Calculated properties

With GFN1-xTB (tight binding), we obtain for gamma-cuprous bromide (+2% (111) biaxial strain, out-of-plane dimension fixed) an average electron effective mass of 0.34 m₀. In experiments on unstrained CuBr (cubic (Td), F-43m), the electron mass is 0.25 m_e (single crystal).

With GGA-PBEsol, we obtain for TaNbO5 [Pm] (-0.75% uniaxial strain along [100]) (remark: doubtful) an average electron effective mass of 0.49 m₀.

With PBE+D3(BJ), we obtain for ordered Hf0.5Zr0.25Ti0.25S2 [P2/m] (remark: doubtful) an average electron effective mass of 0.58 m₀.

With GGA-PBEsol, we obtain for ordered LiTa0.5Nb0.5O3 [Fm-3m] (remark: doubtful) an average electron effective mass of 0.39 m₀.

With GGA-PBEsol, we obtain for YAlN2 [P3m1] (on the lattice of YScN2) an average electron effective mass of 0.35 m₀.

Calculations on Sr2ZrSnO6 [I4/m] with GGA-PBE yield an average electron effective mass of 0.50 m₀.

Calculations on Sr3HfTi2O9 [P4/mmm] (+1% biaxial strain in the (100) plane) with GGA-PBEsol yield an average electron effective mass of 0.61 m₀.

Calculations on Cs2AgBiIBr5 [I4mm] with GGA-PBEsol yield an average electron effective mass of 0.26 m₀.

With GGA-PBE, we obtain for lutetium scandate (LuScO3) [R3m] an average electron effective mass of 0.91 m₀.

With GGA-PBEsol, we obtain for ordered In0.2Ga0.2Al0.6P [Imm2] (in the unit cell of InGaAl3As5) an average electron effective mass of 0.12 m₀.

With GGA-PBE, we obtain for NaSc2AuO4 [C2/m] an average electron effective mass of 0.71 m₀.

With revPBE, we obtain for zinc silicon nitride (ZnSiN2) [P3m1] an average electron effective mass of 0.22 m₀.